Calculated properties

crystal & symmetry & case & method & peak electron drift velocity [10⁷ cm/s] & field E at which electron v$_{d}$ reaches 90% of v$_{max}$ [kV/cm] & electron drift velocity v$_{d}$ at E = 100 kV/cm [10⁷ cm/s] & average electron energy at 100 kV/cm [eV] & transient electron drift velocity averaged over the initial 50 nm at 100 kV/cm [10⁷ cm/s] & longitudinal electron mobility (∥ E, Monte Carlo) [cm²/(V s)] \\
\hline
monoclinic As$_{2}$O$_{5}$ (arsenic pentoxide) & C2/c & bands: hse06, direction: fastest, kelvin: 300, field: 100, length: 50 & ensemble Monte Carlo (on r2SCAN's valleys corrected by HSE06) & 1.91 & 510 & 0.81 & 0.052 & 0.78 & 130 \\